Compound  Symmetry  Theory  Electron effective mass [m_e]
AcCeCs2Se4  P2/m  r2SCAN+rVV10  24.00
ordered CaTiGe0.25Si0.75O5  P1  r2SCAN meta-GGA  2.00
NpZnF6  Fm-3m  r2SCAN meta-GGA  31.00
ordered Ba0.75Sr0.25S  P4/mmm  r2SCAN+rVV10  0.46
BaCaAgBi  F-43m  r2SCAN+rVV10  0.14
Zn2YCsCl8  R-3  r2SCAN+rVV10  2.10
Mn5VP6O24  P1  r2SCAN+U  1.20
Na4IrO5  P-1  r2SCAN meta-GGA  21.00
ZrIn3F7  P1  r2SCAN+rVV10  0.67
Pb2P2Se6  P21/c  r2SCAN+rVV10  0.58
CdSmB5O10  P21/c  r2SCAN meta-GGA  0.72
Y3LiNa2Se6  C2/m  r2SCAN+rVV10  0.50